Relaxed structures from a DFT study of the reaction N-AlH2(NMe3)* + NH3 → N-AlH(NH2)(NMe3)* + H2 (co-reactant's ligand exchange; following N-H* + AlH3(NMe3) → N-AlH2(NMe3)* + H2; the grafted Al is bonded to one N and two NH2 of the surface) on AlN(10-10), with one NH2 on each top Al and one H on each top N

They can include metastable forms, forms that only their symmetry keeps from distorting, and reference structures, such as a clean host or a free molecule. Many lattices were held, and may come from another functional. Learned potentials proposed many of the starting structures, and made any amorphous part.

A slab (49 Al, 3 C, 49 H and 62 N atoms), relaxed in r2SCAN+rVV10 with the first 72 atoms held:
163
Lattice="10.556 0 0 -4.6852 8.7729 0 0 0 32.5" pbc="T T F"
H 1.182 0.505 6
H 3.92 1.971 6
H 6.657 3.428 6
H -1.161 4.895 6
H 1.577 6.352 6
H 4.315 7.818 6
H 2.739 0.37 6.476
H 5.476 1.83 6.475
H 8.215 3.294 6.476
H 0.396 4.754 6.476
H 3.135 6.218 6.476
H 5.872 7.679 6.476
N 1.778 0.233 6.77
N 4.515 1.695 6.77
N 7.253 3.156 6.77
N -0.566 4.62 6.77
N 2.173 6.081 6.771
N 4.91 7.544 6.77
H 8.093 1.277 7.665
H 0.274 2.738 7.665
H 3.012 4.201 7.665
H 5.75 5.662 7.665
H -2.068 7.125 7.665
H 0.67 8.586 7.665
Al 1.391 0.721 8.49
Al 4.128 2.183 8.49
Al 6.866 3.645 8.49
Al -0.952 5.107 8.49
Al 1.786 6.569 8.49
Al 4.524 8.031 8.49
N 8.298 0.921 8.608
N 0.48 2.384 8.607
N 3.218 3.846 8.607
N 5.956 5.308 8.607
N -1.863 6.77 8.607
N 0.875 8.232 8.607
N 3.023 0.95 9.423
N 5.761 2.412 9.423
N -2.057 3.875 9.423
N 0.681 5.337 9.423
N 3.418 6.799 9.423
N -4.4 8.261 9.423
Al 6.633 0.752 9.457
Al 9.371 2.214 9.457
Al 1.553 3.676 9.457
Al 4.29 5.138 9.457
Al 7.028 6.6 9.457
Al -0.79 8.062 9.457
Al 0.003 0.001 11.213
N 6.924 0.212 11.232
Al 2.741 1.463 11.213
N -0.894 1.674 11.232
Al 5.479 2.925 11.213
N 1.844 3.136 11.232
Al -2.339 4.387 11.213
N 4.581 4.598 11.232
Al 0.398 5.849 11.213
N -3.237 6.06 11.232
Al 3.136 7.311 11.213
N -0.499 7.522 11.232
Al 5.278 0.001 12.131
N 1.648 0.214 12.116
Al 8.016 1.463 12.131
N 4.386 1.676 12.116
Al 0.198 2.925 12.131
N 7.124 3.138 12.116
Al 2.936 4.387 12.131
N -0.694 4.6 12.116
Al 5.673 5.849 12.131
N 2.043 6.062 12.116
Al -2.145 7.311 12.131
N 4.781 7.524 12.116
Al 1.373 0.733 13.908
N 8.295 0.946 13.917
Al 4.109 2.193 13.907
N 0.476 2.404 13.921
Al 6.844 3.655 13.908
N 3.215 3.865 13.918
Al -0.974 5.118 13.904
N 5.952 5.329 13.921
Al 1.766 6.579 13.904
N -1.87 6.792 13.917
Al 4.504 8.044 13.904
N 0.87 8.255 13.921
Al 6.653 0.73 14.819
N 3.022 0.943 14.812
Al -1.173 2.194 14.821
N 5.752 2.402 14.812
Al 1.566 3.659 14.815
N 8.488 3.867 14.805
Al 4.302 5.121 14.815
N 0.669 5.328 14.789
Al -3.512 6.582 14.821
N 3.416 6.795 14.789
Al -0.776 8.036 14.819
N -4.404 8.257 14.804
Al 10.535 0.022 16.578
N 6.936 0.219 16.607
Al 2.737 1.48 16.588
N 9.653 1.674 16.613
Al 5.463 2.937 16.589
N 1.856 3.133 16.61
Al -2.348 4.418 16.579
N 4.579 4.587 16.609
Al 0.417 5.872 16.579
N -3.231 6.068 16.614
Al 3.102 7.308 16.578
N -0.511 7.515 16.606
N 1.644 0.205 17.427
N 7.131 3.135 17.428
N -0.679 4.572 17.392
N 2.033 6.078 17.423
N 4.792 7.495 17.389
Al 8.012 1.455 17.545
N 4.413 1.622 17.464
Al 0.211 2.901 17.521
Al 2.905 4.445 17.471
Al 5.685 5.827 17.521
Al -2.137 7.31 17.547
Al 0.633 8.696 17.515
H 1.51 0.564 18.379
H 4.245 1.935 18.424
H 6.911 3.451 18.38
H -0.713 4.877 18.374
H 4.559 7.695 18.371
N 8.048 1.107 19.343
N 0.499 2.434 19.282
N 5.909 5.337 19.284
N -1.872 7.085 19.342
N 0.959 8.078 19.256
N 2.953 4.358 19.356
Al 1.929 6.268 19.417
H -0.11 1.704 19.637
H 6.852 5.48 19.636
H 6.206 0.008 19.74
H 8.253 0.187 19.729
H 2.437 3.571 19.747
H 3.895 4.349 19.746
H 0.476 5.438 19.663
H -1.232 6.405 19.745
H 3.422 7.022 19.67
H 0.056 8.006 19.732
H 0.424 3.216 19.93
H 5.288 5.832 19.921
H 8.409 1.815 19.97
H -2.626 7.263 19.994
H 5.522 1.913 20.681
H 3.876 1.242 20.822
C 4.739 1.614 21.384
N 1.829 6.456 21.566
H 1.392 7.368 21.757
H 4.424 2.509 21.952
H 1.256 5.733 21.99
H 2.748 6.449 21.996
N 5.241 0.565 22.265
H 7.198 1.29 22.251
H -1.349 8.559 22.627
C 6.423 1.026 22.975
C 4.201 0.144 23.19
H 6.803 0.23 23.622
H 6.216 1.912 23.606
H 3.868 0.968 23.85
H -0.116 8.103 23.822

A slab (49 Al, 3 C, 49 H and 62 N atoms), relaxed in r2SCAN+rVV10 with the first 72 atoms held:
163
Lattice="10.556 0 0 -4.6852 8.7729 0 0 0 32.5" pbc="T T F"
H 1.182 0.505 6
H 3.92 1.971 6
H 6.657 3.428 6
H -1.161 4.895 6
H 1.577 6.352 6
H 4.315 7.818 6
H 2.739 0.37 6.476
H 5.476 1.83 6.475
H 8.215 3.294 6.476
H 0.396 4.754 6.476
H 3.135 6.218 6.476
H 5.872 7.679 6.476
N 1.778 0.233 6.77
N 4.515 1.695 6.77
N 7.253 3.156 6.77
N -0.566 4.62 6.77
N 2.173 6.081 6.771
N 4.91 7.544 6.77
H 8.093 1.277 7.665
H 0.274 2.738 7.665
H 3.012 4.201 7.665
H 5.75 5.662 7.665
H -2.068 7.125 7.665
H 0.67 8.586 7.665
Al 1.391 0.721 8.49
Al 4.128 2.183 8.49
Al 6.866 3.645 8.49
Al -0.952 5.107 8.49
Al 1.786 6.569 8.49
Al 4.524 8.031 8.49
N 8.298 0.921 8.608
N 0.48 2.384 8.607
N 3.218 3.846 8.607
N 5.956 5.308 8.607
N -1.863 6.77 8.607
N 0.875 8.232 8.607
N 3.023 0.95 9.423
N 5.761 2.412 9.423
N -2.057 3.875 9.423
N 0.681 5.337 9.423
N 3.418 6.799 9.423
N -4.4 8.261 9.423
Al 6.633 0.752 9.457
Al 9.371 2.214 9.457
Al 1.553 3.676 9.457
Al 4.29 5.138 9.457
Al 7.028 6.6 9.457
Al -0.79 8.062 9.457
Al 0.003 0.001 11.213
N 6.924 0.212 11.232
Al 2.741 1.463 11.213
N -0.894 1.674 11.232
Al 5.479 2.925 11.213
N 1.844 3.136 11.232
Al -2.339 4.387 11.213
N 4.581 4.598 11.232
Al 0.398 5.849 11.213
N -3.237 6.06 11.232
Al 3.136 7.311 11.213
N -0.499 7.522 11.232
Al 5.278 0.001 12.131
N 1.648 0.214 12.116
Al 8.016 1.463 12.131
N 4.386 1.676 12.116
Al 0.198 2.925 12.131
N 7.124 3.138 12.116
Al 2.936 4.387 12.131
N -0.694 4.6 12.116
Al 5.673 5.849 12.131
N 2.043 6.062 12.116
Al -2.145 7.311 12.131
N 4.781 7.524 12.116
Al 1.373 0.733 13.908
N 8.295 0.946 13.917
Al 4.109 2.194 13.906
N 0.476 2.405 13.921
Al 6.844 3.655 13.908
N 3.214 3.866 13.918
Al -0.974 5.119 13.904
N 5.952 5.329 13.922
Al 1.766 6.579 13.904
N -1.87 6.792 13.917
Al 4.504 8.044 13.904
N 0.87 8.255 13.921
Al 6.653 0.73 14.818
N 3.022 0.944 14.811
Al -1.173 2.195 14.82
N 5.752 2.402 14.811
Al 1.566 3.66 14.815
N 8.489 3.868 14.805
Al 4.302 5.122 14.815
N 0.669 5.328 14.79
Al -3.512 6.582 14.82
N 3.415 6.796 14.789
Al -0.776 8.037 14.819
N -4.404 8.257 14.804
Al 10.535 0.024 16.577
N 6.937 0.22 16.606
Al 2.736 1.482 16.587
N 9.653 1.675 16.612
Al 5.462 2.939 16.587
N 1.856 3.135 16.61
Al -2.347 4.419 16.579
N 4.577 4.589 16.609
Al 0.417 5.874 16.58
N -3.229 6.07 16.614
Al 3.102 7.309 16.579
N -0.511 7.517 16.607
N 1.644 0.207 17.426
N 7.13 3.138 17.426
N -0.678 4.573 17.395
N 2.032 6.081 17.424
N 4.793 7.496 17.389
Al 8.011 1.458 17.544
N 4.412 1.625 17.463
Al 0.211 2.901 17.519
Al 2.904 4.447 17.473
Al 5.685 5.828 17.519
Al -2.137 7.313 17.546
Al 0.633 8.7 17.513
H 1.507 0.57 18.377
H 4.245 1.94 18.422
H 6.908 3.45 18.379
H -0.715 4.877 18.377
H 4.557 7.695 18.37
N 8.043 1.12 19.343
N 0.499 2.418 19.275
N 5.911 5.332 19.281
N -1.874 7.094 19.344
N 0.955 8.086 19.257
N 2.955 4.363 19.359
Al 1.932 6.279 19.42
H -0.124 1.692 19.616
H 6.855 5.466 19.632
H 6.191 0.022 19.745
H 8.252 0.207 19.74
H 3.899 4.351 19.745
H 0.485 5.447 19.682
H -1.241 6.408 19.749
H 3.43 7.028 19.651
H 0.049 8.004 19.723
H 2.438 3.579 19.754
H 0.424 3.192 19.932
H 5.296 5.834 19.919
H 8.38 1.839 19.971
H -2.643 7.256 19.982
H 5.516 2.034 20.723
H 3.937 1.211 20.799
C 4.746 1.643 21.395
N 1.87 6.521 21.57
H 1.54 7.481 21.737
H 4.331 2.487 21.979
H 1.228 5.886 22.033
H 2.79 6.425 21.988
N 5.319 0.621 22.263
H 7.164 1.591 22.395
H -1.173 8.367 22.484
C 4.29 0.041 23.11
C 6.399 1.182 23.059
H 6.852 0.401 23.677
H 6.049 1.991 23.728
H 0.039 8.034 23.742
H 3.818 0.793 23.77

A slab (49 Al, 3 C, 49 H and 62 N atoms), relaxed in r2SCAN+rVV10 with the first 72 atoms held:
163
Lattice="10.556 0 0 -4.6852 8.7729 0 0 0 32.5" pbc="T T F"
H 1.182 0.505 6
H 3.92 1.971 6
H 6.657 3.428 6
H -1.161 4.895 6
H 1.577 6.352 6
H 4.315 7.818 6
H 2.739 0.37 6.476
H 5.476 1.83 6.475
H 8.215 3.294 6.476
H 0.396 4.754 6.476
H 3.135 6.218 6.476
H 5.872 7.679 6.476
N 1.778 0.233 6.77
N 4.515 1.695 6.77
N 7.253 3.156 6.77
N -0.566 4.62 6.77
N 2.173 6.081 6.771
N 4.91 7.544 6.77
H 8.093 1.277 7.665
H 0.274 2.738 7.665
H 3.012 4.201 7.665
H 5.75 5.662 7.665
H -2.068 7.125 7.665
H 0.67 8.586 7.665
Al 1.391 0.721 8.49
Al 4.128 2.183 8.49
Al 6.866 3.645 8.49
Al -0.952 5.107 8.49
Al 1.786 6.569 8.49
Al 4.524 8.031 8.49
N 8.298 0.921 8.608
N 0.48 2.384 8.607
N 3.218 3.846 8.607
N 5.956 5.308 8.607
N -1.863 6.77 8.607
N 0.875 8.232 8.607
N 3.023 0.95 9.423
N 5.761 2.412 9.423
N -2.057 3.875 9.423
N 0.681 5.337 9.423
N 3.418 6.799 9.423
N -4.4 8.261 9.423
Al 6.633 0.752 9.457
Al 9.371 2.214 9.457
Al 1.553 3.676 9.457
Al 4.29 5.138 9.457
Al 7.028 6.6 9.457
Al -0.79 8.062 9.457
Al 0.003 0.001 11.213
N 6.924 0.212 11.232
Al 2.741 1.463 11.213
N -0.894 1.674 11.232
Al 5.479 2.925 11.213
N 1.844 3.136 11.232
Al -2.339 4.387 11.213
N 4.581 4.598 11.232
Al 0.398 5.849 11.213
N -3.237 6.06 11.232
Al 3.136 7.311 11.213
N -0.499 7.522 11.232
Al 5.278 0.001 12.131
N 1.648 0.214 12.116
Al 8.016 1.463 12.131
N 4.386 1.676 12.116
Al 0.198 2.925 12.131
N 7.124 3.138 12.116
Al 2.936 4.387 12.131
N -0.694 4.6 12.116
Al 5.673 5.849 12.131
N 2.043 6.062 12.116
Al -2.145 7.311 12.131
N 4.781 7.524 12.116
Al 1.372 0.732 13.907
N 8.295 0.945 13.915
Al 4.11 2.195 13.904
N 0.475 2.403 13.919
Al 6.847 3.656 13.909
N 3.213 3.867 13.917
Al -0.973 5.119 13.907
N 5.953 5.329 13.919
Al 1.764 6.577 13.909
N -1.869 6.792 13.916
Al 4.504 8.044 13.904
N 0.872 8.254 13.919
Al 6.653 0.732 14.816
N 3.024 0.943 14.805
Al 9.382 2.195 14.819
N 5.752 2.403 14.812
Al 1.562 3.66 14.811
N -2.065 3.869 14.805
Al 4.307 5.12 14.812
N 0.667 5.33 14.808
Al -3.51 6.577 14.823
N 3.415 6.793 14.796
Al -0.774 8.035 14.816
N -4.405 8.252 14.804
Al 10.529 0.021 16.574
N 6.938 0.218 16.6
Al 2.741 1.489 16.576
N 9.649 1.668 16.604
Al 5.472 2.945 16.591
N 1.852 3.134 16.597
Al -2.329 4.415 16.587
N 4.584 4.595 16.603
Al 0.399 5.868 16.606
N -3.224 6.066 16.613
Al 3.104 7.314 16.577
N -0.509 7.52 16.602
N 1.642 0.221 17.404
N 7.137 3.139 17.421
N -0.67 4.572 17.446
N 2.034 6.076 17.447
N 4.789 7.49 17.416
Al 8.012 1.458 17.549
N 4.412 1.632 17.463
Al 0.211 2.887 17.527
Al 2.916 4.425 17.452
Al 5.701 5.817 17.542
Al -2.141 7.32 17.54
Al 0.632 8.71 17.504
H 1.532 0.545 18.368
H 4.247 1.94 18.427
H 6.941 3.433 18.385
H 4.604 7.746 18.391
H -0.895 4.727 18.472
N 0.963 8.041 19.221
N 8.02 1.144 19.344
N 0.523 2.47 19.297
N 2.91 4.357 19.324
N 5.901 5.296 19.283
N -1.908 7.18 19.346
Al 2.06 6.318 19.361
H 0.204 1.555 19.605
H 2.303 3.602 19.668
H 6.839 5.232 19.671
H -1.701 6.247 19.735
H 0.038 7.902 19.653
H 8.268 0.273 19.8
H 3.819 4.295 19.779
H 1.469 8.748 19.759
H 8.334 1.912 19.929
H -0.034 3.119 19.87
H -2.702 7.521 19.883
H 5.331 5.772 19.976
H 3.402 7.006 19.968
H -1.25 4.599 20.066
H -0.073 5.227 20.482
N 0.852 5.743 20.793
H 3.381 0.609 21.039
H 5.011 1.295 21.216
H 0.538 6.575 21.317
H 1.31 5.106 21.441
C 4.189 0.808 21.748
N -0.034 8.328 22.33
H -1.947 7.49 22.4
H 3.82 1.51 22.52
H 6.614 0.233 22.58
C -1.11 7.689 23.073
C 1.129 8.552 23.173
H -0.766 6.735 23.482
H 1.49 7.599 23.569
H -1.469 8.315 23.91
H 5.594 0.446 24.027

A slab (49 Al, 3 C, 49 H and 62 N atoms), relaxed in r2SCAN+rVV10 with the first 72 atoms held:
163
Lattice="10.556 0 0 -4.6852 8.7729 0 0 0 32.5" pbc="T T F"
H 1.182 0.505 6
H 3.92 1.971 6
H 6.657 3.428 6
H -1.161 4.895 6
H 1.577 6.352 6
H 4.315 7.818 6
H 2.739 0.37 6.476
H 5.476 1.83 6.475
H 8.215 3.294 6.476
H 0.396 4.754 6.476
H 3.135 6.218 6.476
H 5.872 7.679 6.476
N 1.778 0.233 6.77
N 4.515 1.695 6.77
N 7.253 3.156 6.77
N -0.566 4.62 6.77
N 2.173 6.081 6.771
N 4.91 7.544 6.77
H 8.093 1.277 7.665
H 0.274 2.738 7.665
H 3.012 4.201 7.665
H 5.75 5.662 7.665
H -2.068 7.125 7.665
H 0.67 8.586 7.665
Al 1.391 0.721 8.49
Al 4.128 2.183 8.49
Al 6.866 3.645 8.49
Al -0.952 5.107 8.49
Al 1.786 6.569 8.49
Al 4.524 8.031 8.49
N 8.298 0.921 8.608
N 0.48 2.384 8.607
N 3.218 3.846 8.607
N 5.956 5.308 8.607
N -1.863 6.77 8.607
N 0.875 8.232 8.607
N 3.023 0.95 9.423
N 5.761 2.412 9.423
N -2.057 3.875 9.423
N 0.681 5.337 9.423
N 3.418 6.799 9.423
N -4.4 8.261 9.423
Al 6.633 0.752 9.457
Al 9.371 2.214 9.457
Al 1.553 3.676 9.457
Al 4.29 5.138 9.457
Al 7.028 6.6 9.457
Al -0.79 8.062 9.457
Al 0.003 0.001 11.213
N 6.924 0.212 11.232
Al 2.741 1.463 11.213
N -0.894 1.674 11.232
Al 5.479 2.925 11.213
N 1.844 3.136 11.232
Al -2.339 4.387 11.213
N 4.581 4.598 11.232
Al 0.398 5.849 11.213
N -3.237 6.06 11.232
Al 3.136 7.311 11.213
N -0.499 7.522 11.232
Al 5.278 0.001 12.131
N 1.648 0.214 12.116
Al 8.016 1.463 12.131
N 4.386 1.676 12.116
Al 0.198 2.925 12.131
N 7.124 3.138 12.116
Al 2.936 4.387 12.131
N -0.694 4.6 12.116
Al 5.673 5.849 12.131
N 2.043 6.062 12.116
Al -2.145 7.311 12.131
N 4.781 7.524 12.116
Al 1.371 0.732 13.907
N 8.294 0.945 13.918
Al 4.109 2.194 13.906
N 0.474 2.404 13.918
Al 6.847 3.655 13.91
N 3.214 3.866 13.916
Al -0.973 5.119 13.907
N 5.953 5.328 13.917
Al 1.765 6.579 13.906
N -1.869 6.792 13.915
Al 4.502 8.043 13.906
N 0.872 8.254 13.919
Al 6.652 0.729 14.821
N 3.02 0.943 14.809
Al 9.384 2.193 14.82
N 5.753 2.402 14.812
Al 1.564 3.657 14.81
N -2.063 3.868 14.81
Al 4.306 5.12 14.81
N 0.67 5.328 14.802
Al -3.512 6.579 14.818
N 3.413 6.793 14.798
Al -0.776 8.038 14.814
N -4.406 8.255 14.805
Al 10.535 0.02 16.58
N 6.931 0.219 16.61
Al 2.732 1.479 16.585
N 9.655 1.674 16.611
Al 5.47 2.938 16.59
N 1.848 3.132 16.599
Al -2.346 4.416 16.587
N 4.584 4.591 16.597
Al 0.413 5.878 16.592
N -3.232 6.066 16.603
Al 3.097 7.312 16.584
N -0.508 7.519 16.597
N 1.645 0.201 17.43
N 7.135 3.131 17.435
N -0.674 4.582 17.429
N 4.784 7.496 17.405
N 4.405 1.63 17.46
Al 0.212 2.898 17.524
Al 2.919 4.424 17.453
Al 5.688 5.823 17.526
N 2.034 6.072 17.455
Al -2.138 7.303 17.537
Al 0.618 8.706 17.52
Al 8.017 1.454 17.55
H 1.494 0.571 18.378
H 4.232 1.949 18.418
H 6.907 3.48 18.378
H -0.781 4.854 18.413
H 4.601 7.718 18.39
N 1.02 8.116 19.248
N 8.113 1.103 19.338
N 0.504 2.407 19.274
N 2.995 4.295 19.306
N 5.956 5.308 19.265
N -1.924 6.944 19.295
Al 2.012 6.31 19.39
H 6.363 0.037 19.622
H -0.18 1.724 19.594
H 6.876 5.618 19.583
H 2.448 3.536 19.706
H 3.917 4.277 19.732
H -1.194 6.379 19.714
H 8.349 0.226 19.79
H 0.422 3.186 19.924
H 5.293 5.69 19.936
H 3.415 6.973 19.919
H 0.213 8.12 19.878
H 8.247 1.859 19.997
H -2.309 7.542 20.014
N 0.72 5.587 20.508
H 2.984 1.48 20.685
H 4.732 1.838 20.744
H -1.769 4.106 21.02
H 8.058 3.962 21.102
H 1.017 4.831 21.114
H 0.224 6.246 21.101
C 3.873 1.488 21.326
N 4.132 0.148 21.827
H 6.197 0.455 21.985
H -2.594 8.493 22.019
H 3.7 2.217 22.141
C 5.362 0.111 22.602
C -1.676 8.438 22.611
H -1.51 7.396 22.899
H 0.886 7.858 22.917
H 2.853 0.258 23.532
H 5.308 0.749 23.503

A slab (49 Al, 3 C, 49 H and 62 N atoms), relaxed in r2SCAN+rVV10 with the first 72 atoms held:
163
Lattice="10.556 0 0 -4.6852 8.7729 0 0 0 32.5" pbc="T T F"
H 1.182 0.505 6
H 3.919 1.971 6
H 6.657 3.428 6
H -1.161 4.895 6
H 1.577 6.352 6
H 4.315 7.818 6
H 2.739 0.37 6.476
H 5.476 1.83 6.475
H 8.215 3.294 6.476
H 0.396 4.754 6.476
H 3.135 6.218 6.476
H 5.872 7.679 6.476
N 1.778 0.233 6.77
N 4.515 1.695 6.77
N 7.253 3.156 6.771
N -0.566 4.62 6.77
N 2.173 6.081 6.771
N 4.91 7.544 6.77
H 8.093 1.277 7.665
H 0.274 2.738 7.665
H 3.012 4.201 7.665
H 5.75 5.662 7.665
H -2.068 7.125 7.665
H 0.67 8.586 7.665
Al 1.391 0.721 8.49
Al 4.128 2.183 8.49
Al 6.866 3.645 8.49
Al -0.952 5.107 8.49
Al 1.786 6.569 8.49
Al 4.524 8.031 8.49
N 8.298 0.921 8.607
N 0.48 2.384 8.607
N 3.218 3.846 8.607
N 5.956 5.308 8.607
N -1.863 6.77 8.607
N 0.875 8.232 8.607
N 3.023 0.95 9.423
N 5.761 2.412 9.423
N -2.057 3.875 9.423
N 0.681 5.337 9.423
N 3.418 6.799 9.423
N -4.4 8.261 9.423
Al 6.633 0.752 9.457
Al 9.371 2.214 9.457
Al 1.553 3.676 9.457
Al 4.29 5.138 9.457
Al 7.028 6.6 9.457
Al -0.79 8.062 9.457
Al 0.003 0.001 11.213
N 6.924 0.212 11.232
Al 2.741 1.463 11.213
N -0.894 1.674 11.232
Al 5.479 2.925 11.213
N 1.843 3.136 11.232
Al -2.339 4.387 11.213
N 4.581 4.598 11.232
Al 0.398 5.849 11.213
N -3.237 6.06 11.232
Al 3.136 7.311 11.213
N -0.499 7.522 11.232
Al 5.278 0.001 12.131
N 1.648 0.213 12.116
Al 8.016 1.463 12.131
N 4.386 1.676 12.116
Al 0.198 2.925 12.131
N 7.124 3.138 12.116
Al 2.936 4.387 12.131
N -0.694 4.6 12.116
Al 5.673 5.849 12.131
N 2.043 6.062 12.116
Al -2.145 7.311 12.131
N 4.781 7.524 12.116
Al 1.372 0.732 13.908
N 8.295 0.945 13.917
Al 4.108 2.193 13.906
N 0.476 2.404 13.921
Al 6.844 3.655 13.906
N 3.214 3.866 13.918
Al -0.973 5.119 13.904
N 5.952 5.329 13.919
Al 1.767 6.579 13.904
N -1.869 6.792 13.916
Al 4.505 8.044 13.904
N 0.871 8.254 13.919
Al 6.651 0.729 14.816
N 3.02 0.943 14.813
Al 9.383 2.193 14.819
N 5.752 2.402 14.811
Al 1.566 3.657 14.814
N 8.49 3.866 14.802
Al 4.304 5.121 14.813
N 0.672 5.327 14.792
Al -3.512 6.583 14.819
N 3.416 6.795 14.792
Al -0.776 8.037 14.817
N -4.405 8.257 14.806
Al 10.539 0.022 16.581
N 6.935 0.218 16.603
Al 2.735 1.474 16.592
N 9.653 1.673 16.612
Al 5.465 2.939 16.587
N 1.854 3.129 16.609
Al -2.351 4.419 16.574
N 4.58 4.59 16.605
Al 0.418 5.878 16.579
N -3.233 6.069 16.608
Al 3.102 7.309 16.58
N -0.507 7.519 16.602
N 1.647 0.198 17.435
N 7.132 3.135 17.428
N -0.68 4.581 17.388
N 2.035 6.079 17.436
N 4.788 7.499 17.4
Al 8.01 1.458 17.541
N 4.413 1.625 17.464
Al 0.207 2.907 17.515
Al 2.909 4.438 17.463
Al 5.687 5.827 17.522
Al 0.632 8.702 17.513
Al -2.133 7.3 17.552
H 1.486 0.556 18.386
H 4.243 1.947 18.421
H 6.906 3.486 18.369
H -0.75 4.869 18.37
H 4.581 7.714 18.381
N 8.112 1.091 19.323
N 0.417 2.426 19.285
N 2.985 4.301 19.33
N 5.951 5.314 19.268
N -1.865 7.014 19.323
N 0.933 8.083 19.269
Al 1.922 6.28 19.41
H -0.416 1.904 19.566
H 6.862 5.618 19.612
H 8.189 0.174 19.749
H 2.456 3.532 19.733
H 3.924 4.271 19.722
H 0.561 5.41 19.746
H -1.229 6.342 19.737
H 0.001 7.969 19.684
H 6.133 0.03 19.774
H 3.394 6.968 19.767
H 0.452 3.238 19.901
H 5.272 5.702 19.919
H 8.024 1.798 20.041
H -2.503 7.378 20.031
H 0.709 0.608 20.716
H 5.636 8.05 20.707
N -4.059 8.434 21.09
N 1.769 6.521 21.838
H -0.142 5.674 21.902
H -0.12 7.443 21.875
H 3.492 7.706 21.926
H 1.967 8.609 21.935
H 1.904 4.439 22.007
H 3.458 5.295 22.016
H -4.198 8.517 22.092
C 0.376 6.557 22.279
C 2.47 7.713 22.307
C 2.425 5.328 22.368
H 0.304 6.582 23.378
H 2.492 7.759 23.408
H 2.421 5.324 23.47

A slab (49 Al, 3 C, 49 H and 62 N atoms), relaxed in r2SCAN+rVV10 with the first 72 atoms held:
163
Lattice="10.556 0 0 -4.6852 8.7729 0 0 0 32.5" pbc="T T F"
H 1.182 0.505 6
H 3.919 1.971 6
H 6.657 3.428 6
H -1.161 4.895 6
H 1.577 6.352 6
H 4.315 7.818 6
H 2.739 0.37 6.476
H 5.476 1.83 6.475
H 8.215 3.294 6.476
H 0.396 4.754 6.476
H 3.135 6.218 6.476
H 5.872 7.679 6.476
N 1.778 0.233 6.77
N 4.515 1.695 6.77
N 7.253 3.156 6.771
N -0.566 4.62 6.77
N 2.173 6.081 6.771
N 4.91 7.544 6.77
H 8.093 1.277 7.665
H 0.274 2.738 7.665
H 3.012 4.201 7.665
H 5.75 5.662 7.665
H -2.068 7.125 7.665
H 0.67 8.586 7.665
Al 1.391 0.721 8.49
Al 4.128 2.183 8.49
Al 6.866 3.645 8.49
Al -0.952 5.107 8.49
Al 1.786 6.569 8.49
Al 4.524 8.031 8.49
N 8.298 0.921 8.607
N 0.48 2.384 8.607
N 3.218 3.846 8.607
N 5.956 5.308 8.607
N -1.863 6.77 8.607
N 0.875 8.232 8.607
N 3.023 0.95 9.423
N 5.761 2.412 9.423
N -2.057 3.875 9.423
N 0.681 5.337 9.423
N 3.418 6.799 9.423
N -4.4 8.261 9.423
Al 6.633 0.752 9.457
Al 9.371 2.214 9.457
Al 1.553 3.676 9.457
Al 4.29 5.138 9.457
Al 7.028 6.6 9.457
Al -0.79 8.062 9.457
Al 0.003 0.001 11.213
N 6.924 0.212 11.232
Al 2.741 1.463 11.213
N -0.894 1.674 11.232
Al 5.479 2.925 11.213
N 1.843 3.136 11.232
Al -2.339 4.387 11.213
N 4.581 4.598 11.232
Al 0.398 5.849 11.213
N -3.237 6.06 11.232
Al 3.136 7.311 11.213
N -0.499 7.522 11.232
Al 5.278 0.001 12.131
N 1.648 0.213 12.116
Al 8.016 1.463 12.131
N 4.386 1.676 12.116
Al 0.198 2.925 12.131
N 7.124 3.138 12.116
Al 2.936 4.387 12.131
N -0.694 4.6 12.116
Al 5.673 5.849 12.131
N 2.043 6.062 12.116
Al -2.145 7.311 12.131
N 4.781 7.524 12.116
Al 1.373 0.733 13.907
N 8.296 0.945 13.918
Al 4.107 2.193 13.908
N 0.476 2.403 13.918
Al 6.845 3.654 13.907
N 3.214 3.865 13.918
Al -0.974 5.118 13.904
N 5.953 5.328 13.92
Al 1.766 6.578 13.904
N -1.869 6.793 13.917
Al 4.505 8.044 13.904
N 0.871 8.255 13.919
Al 6.652 0.73 14.817
N 3.019 0.943 14.818
Al -1.17 2.194 14.82
N 5.751 2.402 14.811
Al 1.565 3.656 14.814
N -2.065 3.867 14.803
Al 4.304 5.12 14.813
N 0.67 5.327 14.792
Al -3.512 6.581 14.818
N 3.416 6.793 14.788
Al -0.775 8.038 14.816
N -4.402 8.257 14.805
Al 10.537 0.023 16.579
N 6.934 0.217 16.603
Al 2.733 1.482 16.596
N -0.895 1.675 16.611
Al 5.468 2.937 16.589
N 1.849 3.132 16.607
Al -2.349 4.412 16.577
N 4.58 4.588 16.608
Al 0.417 5.875 16.58
N -3.23 6.065 16.609
Al 3.101 7.31 16.574
N -0.505 7.519 16.6
N 1.647 0.197 17.442
N 7.137 3.128 17.421
N -0.681 4.581 17.401
N 2.032 6.084 17.43
N 4.791 7.493 17.385
Al 8.017 1.45 17.542
N 4.412 1.625 17.466
Al 0.204 2.905 17.535
Al 2.906 4.442 17.462
Al 5.686 5.826 17.521
Al -2.129 7.296 17.536
Al 0.633 8.703 17.512
H 1.494 0.481 18.415
H 4.251 1.946 18.425
H 6.926 3.453 18.374
H -0.761 4.874 18.38
H 4.572 7.728 18.359
N 8.07 1.065 19.33
N 0.432 2.572 19.31
N 2.949 4.329 19.331
N 5.969 5.337 19.266
N -1.88 6.976 19.309
N 0.973 8.118 19.275
Al 1.941 6.281 19.404
H 6.886 5.59 19.629
H 6.202 0.075 19.744
H 8.193 0.106 19.651
H 2.338 3.581 19.668
H -1.145 6.409 19.72
H 3.406 6.97 19.746
H 0.067 8.032 19.736
H 0.42 1.683 19.796
H 8.709 1.661 19.848
H 3.86 4.233 19.77
H 0.537 5.476 19.752
H 0.261 3.326 19.965
H 5.27 5.585 19.958
H -2.359 7.511 20.021
H 5.954 7.552 20.287
N -4.403 8.412 20.8
H 9.932 0.051 21.006
H -4.006 8.13 21.692
H -0.201 5.894 21.861
N 1.809 6.475 21.854
H 0.069 7.646 21.941
H 2.312 8.513 21.933
H 1.687 4.387 21.954
H 3.331 5.048 22.037
H 3.678 7.391 22.021
C 0.429 6.676 22.29
C 2.651 7.56 22.349
C 2.299 5.196 22.36
H 0.35 6.648 23.389
H 2.625 7.62 23.449
H 2.26 5.159 23.462
